DFT results

Q: What does DFT (PBEsol) give for In3GaAlAs5 [R3m]?
A: The energy of formation is -0.2 eV/atom.